* a-InGaZnO4 model prepared by cooling at 3 K/ps, O atom (bonded to 1 In, 1 Ga and 1 Zn; to 2 In and 1 Ga without the defect; 2.01 Å from the defect) at an O vacancy holding one H (charge +1; as H on metal; the missing O was bonded to 2 In and 1 Zn; nearest metals Zn at 2.1 Å, In at 2.1 Å, In at 2.1 Å, Ga at 3.0 Å and Zn at 3.5 Å): DFT-r2SCAN (remark: not checked against measurements; a learned potential made the glass; without the cell's charged background, about 0.2 eV higher per unit of positive charge; with the core hole its sign may differ) initial-state O 1s binding-energy shift (relative to its element's mean in the defect-free film) 0.21 eV, initial-state O 1s binding-energy shift (relative to the same atom without the defect) 0.33 eV
* amorphous In-Ga-Zn-O (In:Ga:Zn = 5:1:3), O atom (of a hydroxyl; neighbours Ga at 1.90 Å (which has 4 O), Zn at 1.99 Å (4 O); H at 0.966 Å; 0.97 Å from the defect) at interstitial H (charge +1; as a hydroxyl; nearest metals Ga at 2.4 Å, Zn at 2.5 Å, Zn at 2.6 Å, Zn at 3.1 Å and Ga at 3.2 Å): DFT-r2SCAN (remark: not checked against measurements; a learned potential made the glass; includes a lasting rearrangement of the glass; without the cell's charged background, about 0.2 eV higher per unit of positive charge; with the core hole its sign may differ) initial-state O 1s binding-energy shift (relative to its element's mean in the defect-free film) 0.91 eV, initial-state O 1s binding-energy shift (relative to the same atom without the defect) 0.91 eV
* non-crystalline In-Zn oxide of metal composition In:Zn = 1:1, O atom (bonded to 1 In and 3 Zn; 3.67 Å from the defect) at interstitial H (charge -1; as H on metal; nearest metals Zn at 1.7 Å, Zn at 1.8 Å, In at 2.2 Å, Zn at 3.3 Å and Zn at 3.3 Å): DFT-r2SCAN (remark: not checked against measurements; a learned potential made the glass; usually not the lowest form at this charge; includes a lasting rearrangement of the glass; without the cell's charged background, about 0.2 eV higher per unit of positive charge; with the core hole its sign may differ) initial-state O 1s binding-energy shift (relative to its element's mean in the defect-free film) 0.66 eV, initial-state O 1s binding-energy shift (relative to the same atom without the defect) 0.06 eV